Q: What does HSE give for Ag1 Au7 Cu1 Sn3 in No. 44?
A: The calculated E_gap is 0.0 eV.

Q: What does HSE give for TaTi in P4/nmm?
A: The calculated E_gap is 0.0 eV.

Q: What does OFR2 give for Pd4 Sb1 Sn1 in No. 99 (in the Ag₄SnSb lattice)?
A: The DOS within ~0.2 eV of E_F is 0.512 states/eV per atom.

Task: estimate the PBEsol+SOC result for Mn3 Ru1 Si4 Y2 in No. 115.
Answer: DOS within ~0.2 eV of E_F 0.424 states/eV per atom, largest local magnetic moment (spin contribution) 2.388 μ_B and maximum magnitude of the site-projected orbital moment 0.041 μ_B

Task: estimate the GGA-PBEsol result for ordered GaP₀.₄As₀.₂Sb₀.₄ in No. 119 (biaxially strained by -3% in the (001) plane).
Answer: strain-induced change in total energy 15.97 meV per atom and mean biaxial stress (tension positive) -3.635 GPa

Q: What does r²SCAN give for SrYF5 in Immm?
A: The calculated E_gap is 7.1 eV.

Q: What does r²SCAN give for Ir2 Mn1 Zn5 in No. 139?
A: The total magnetic moment per atom is 0.5 μB/atom.

Q: What does PET-OMat-S (machine-learned potential) give for Al1 C2 Si1 Ti4 in No. 187 (remark: without LO-TO splitting)?
A: The ω_max(Γ) is 636 cm⁻¹.